1. single Ge adatom on 1L h-BN: r²SCAN+rVV10 shortest interatomic distance to B at the top of the lowest hopping barrier 2.98 Å, adatom z coordinate at the saddle point of the easiest hop, with the clean surface's topmost atom at z = 0 2.84 Å, Bader charge at the saddle point of the lowest-barrier hop 0.00 e, absolute value of the Hirshfeld-projected spin moment on the adatom, easiest-hop TS 1.78 μ_B